Relaxed structures from a DFT study of Hf(NMe2)4 adsorbed on Ge(100)-(2×1), with one SH and one H on each dimer, and every SH on the same side of the row

They can include metastable forms and reference structures, such as a clean host or a free molecule. Learned potentials proposed many of the starting structures, and made any amorphous part.

A slab (C8Ge56H48HfN4S4), relaxed in r2SCAN+rVV10 with the first 32 atoms held:
121
Lattice="11.3135 0 0 0 11.3135 0 0 0 36" pbc="T T F"
H 3.677 0.849 5.008
H 9.332 0.846 5.002
H 4.809 1.98 5.006
H 10.468 1.982 5.001
H 0.847 3.673 5.001
H 6.505 3.678 5.008
H 1.982 4.81 5.002
H 7.637 4.81 5.006
H 3.675 6.502 5
H 9.333 6.506 5.008
H 4.812 7.638 5.001
H 10.465 7.64 5.005
H 0.85 9.334 5.009
H 6.503 9.33 5.001
H 1.98 10.467 5.006
H 7.641 10.466 5
Ge 2.828 0 5.938
Ge 8.485 0 5.938
Ge 0 2.828 5.938
Ge 5.657 2.828 5.938
Ge 2.828 5.657 5.938
Ge 8.485 5.657 5.938
Ge 0 8.485 5.938
Ge 5.657 8.485 5.938
Ge 1.414 1.414 7.353
Ge 7.071 1.414 7.353
Ge 4.243 4.243 7.353
Ge 9.899 4.243 7.353
Ge 1.414 7.071 7.353
Ge 7.071 7.071 7.353
Ge 4.243 9.899 7.353
Ge 9.899 9.899 7.353
Ge 11.29 0.022 8.763
Ge 8.507 2.809 8.759
Ge 2.802 2.856 8.757
Ge 0.018 5.636 8.758
Ge 5.636 5.678 8.763
Ge 2.849 8.464 8.757
Ge 8.468 8.504 8.762
Ge 5.681 11.288 8.754
Ge 4.242 1.414 10.067
Ge 7.077 4.245 10.093
Ge 9.902 7.067 10.096
Ge 1.411 9.894 10.087
Ge 7.074 9.898 10.249
Ge 9.897 1.419 10.257
Ge 1.406 4.247 10.253
Ge 4.241 7.074 10.253
Ge 2.836 0 11.43
Ge 5.661 2.813 11.435
Ge 8.492 5.656 11.472
Ge 0.01 8.473 11.463
Ge 8.482 0 11.711
Ge 11.306 2.838 11.72
Ge 2.814 5.668 11.708
Ge 5.658 8.489 11.709
Ge 1.493 1.33 12.976
Ge 6.984 1.485 13.006
Ge 4.309 4.158 12.962
Ge 9.826 4.329 13.044
Ge 7.151 7.006 13.018
Ge 1.345 7.157 13.043
Ge 9.972 9.813 12.997
Ge 4.17 9.994 12.988
Ge 3.345 2.305 14.239
Ge 6.183 5.099 14.225
Ge 5.123 0.53 14.274
Ge 7.955 3.335 14.27
Ge 10.807 6.179 14.32
Ge 9.029 7.951 14.296
Ge 2.329 9.038 14.269
Ge 0.517 10.799 14.256
H 5.486 0.157 15.719
H 8.259 2.965 15.727
H 2.797 8.701 15.691
H 11.145 5.843 15.781
H 4.837 6.53 16.117
S 11.183 0.262 16.255
S 2.592 2.909 16.259
S 8.43 8.695 16.34
S 5.645 5.487 16.382
H 3.622 3.759 16.482
H 2.091 6.288 16.479
H 0.472 8.31 16.486
H 10.297 10.57 16.454
H 10.672 3.323 16.897
H 8.895 7.651 17.073
H 9.61 4.679 17.309
C 2.085 6.383 17.578
C 0.637 8.293 17.58
C 10.056 3.752 17.701
H 1.494 8.954 17.779
H 9.222 3.057 17.887
H 2.954 7.001 17.857
H 2.237 5.381 17.989
H 11.066 8.745 18.035
N 0.855 6.958 18.074
H 7.081 6.917 18.639
H 0.766 2.323 18.762
N 10.817 4.012 18.906
H 7.753 5.3 18.865
C 7.724 6.306 19.287
H 8.554 8.92 19.282
Hf 10.912 5.981 19.353
N 9.059 6.857 19.39
C 0.078 2.81 19.467
H 10.614 2.074 19.72
C 9.039 8.195 19.954
H 10.057 8.559 20.143
H 7.236 6.249 20.272
H 0.63 3.049 20.377
H 2.387 6.754 20.662
H 8.502 8.223 20.914
N 0.463 6.113 21.182
C 1.797 6.529 21.552
H 9.949 5.511 22.036
H 2.321 5.747 22.12
H 1.781 7.431 22.182
C 10.957 5.816 22.34
H 0.067 4.996 22.938
H 10.852 6.687 23.004
